Calculated properties

With DD-RSH-CAM, we obtain for Cr on Al's site in alpha-AlF3 (space group R-3c) a shortest Cr–F bond length, q = +3 of 1.67 Å, an off-centre displacement of the Cr atom at charge +3 of 0.01 Å, a shortest Cr–F bond length, q = +1 of 1.78 Å, an off-centre displacement of the Cr atom at charge +1 of 0.00 Å, a shortest Cr–F bond length, q = 0 of 1.86 Å and an off-centre displacement of the Cr atom at charge 0 of 0.00 Å.